formula  symmetry  case  method  electron effective mass [m_e]
rhombohedral InBPSb  R3m, rhombohedral  +3% biaxial strain in the (0001) plane  PBEsol  0.18